Calculated properties

At the r2SCAN+U+rVV10 level, RbCoScCl6 (space group C2, monoclinic) shows a net magnetic moment of 0.3 μB/atom.
At the r2SCAN level, Na2Cu7O2(SeO3)4Cl4 (space group P-1, triclinic) shows a net magnetic moment of 0.1 μB/atom.
At the r2SCAN+U level, Fr3CoF7 (space group Pbam, orthorhombic) shows a net magnetic moment of 0.1 μB/atom.
At the r2SCAN level, SrYAu (space group P4/nmm) shows a net magnetic moment of 0.1 μB/atom.
According to r2SCAN+U, Bi2CoO6 (space group P321) has a net magnetic moment of 0.0 μB/atom.
At the r2SCAN level, Sr6CuRu2O12 (space group C2/m, monoclinic) shows a net magnetic moment of 0.0 μB/atom.
According to r2SCAN, Mo11Cr5 (space group Pm) has a net magnetic moment of 0.0 μB/atom.
According to r2SCAN+U, Co3OF5 (space group Amm2, orthorhombic) has a net magnetic moment of 0.1 μB/atom.